Simulation summary

Q: What does HSE give for La5YF18 (C2)?
A: The calculated lowest direct bandgap is 9.81 eV.

Q: What does Boltzmann equation in PET-MAD, on a structure that the potential relaxed and DFT didn't give for Ba2HgAs2 (barium mercury arsenide) (Ibam, No. 72) (temperature: 300)?
A: The proportion of lattice thermal conductivity due to interband phonon tunnelling at 300 K (Boltzmann transport, machine-learned interatomic potential) is 20 %, the 4-phonon scattering normalised by total scattering for heat-transporting modes at 300 K (phonon Boltzmann equation, MLFF) is 10 % and the phonon MFP at 50% of cumulative κ_L at 300 K from the Boltzmann transport equation with an MLIP is 12.2 nm.

Q: What does r2SCAN+rVV10 give for Al5Sb3Te2 (P3m1)?
A: The net spin moment is 0.00 μ_B/atom.

Task: estimate the r2SCAN+rVV10 result for KLi2NaO8S2 (P-3m1, No. 164).
Answer: mass per unit volume 2.36 g/cm³, energy above the convex hull of competing phases 110 meV/atom and cohesive energy of the solid 4.41 eV per atom